DFT-r2SCAN run on Ir in Fm-3m, cleavage fracture along a (111) sheet of O_i defects, 3.91 O per nm² or 1 per 4 primitive cells of the plane, neutral cell, cut between atomic planes 2.22 Å apart finished: traction at a rigid opening displacement of 2.2 Å = 2.75 GPa